At the HSE06 level, the (110) surface of CdSn3Se4 in P4/mmm (5.9 Å film) shows an IP of 4.53 eV.